| Crystal | Symmetry | Functional | Remark | Result |
|---|---|---|---|---|
| C6H4N2O2S | P21/c | HSE06 | - | calculated smallest direct gap 3.58 eV; calculated band gap with SOC 3.58 eV |
| Rb₃BrClF | P2₁/m | HSE06 | - | calculated smallest direct gap 5.90 eV; calculated band gap with SOC 5.76 eV; calculated min. direct gap (incl. SOC) 5.76 eV |
| AgMg2InTe4 | I-42m | r2SCAN+rVV10 | - | calculated smallest direct gap 1.65 eV; calculated band gap with SOC 1.43 eV |
| HoCaNaBr₆ | P3̄1c | HSE06 | 4f levels left out | calculated smallest direct gap 5.50 eV |
| Pb₂LiBr₄Cl | C2/m | HSE06 | - | calculated smallest direct gap 3.92 eV; calculated band gap with SOC 3.11 eV; calculated min. direct gap (incl. SOC) 3.31 eV |
| Ag₃ClF₄ | Cc | HSE06 | - | calculated smallest direct gap 0.87 eV |
| AuFrPo | Pmma | HSE06 | - | calculated smallest direct gap 1.58 eV; calculated band gap with SOC 1.25 eV; calculated min. direct gap (incl. SOC) 1.29 eV |
| NbAg₂CsCl₈ | P1̄ | HSE06 | - | calculated smallest direct gap 1.04 eV; calculated band gap with SOC 1.03 eV |
| KLaSiS4 | P21 | HSE06 | - | calculated smallest direct gap 3.70 eV; calculated band gap with SOC 3.62 eV |